Simulation summary

a bilayer of HfSSe (S-Hf-Se from the bottom) on GaSe in AbbA CbA stacking (sites lettered from the bottom, anions in capitals, strained to a common lattice) was studied in optB86b-vdW (remark: not checked against measurements), where its electrostatic potential difference (vacuum above minus vacuum below) equals -42.1 mV, its interlayer shear mode (SM) frequency for rigid layers equals 14.3 cm^-1 and its rigid-layer LBM frequency equals 26.9 cm^-1.